| Compound | Symmetry | System | Method | Valence band maximum below the vacuum level [eV] |
|---|---|---|---|---|
| Cd4 Mg1 Se3 Te2(11$\bar{2}$0) surface | R3m | 4.4 Å thick | LAK | 5.9 |